First-principles data

We ran GGA-PBEsol on KHgTe [C2/m] and found that its average nearest-neighbor distance at the 7-coordinate Te site is 3.269 angstrom.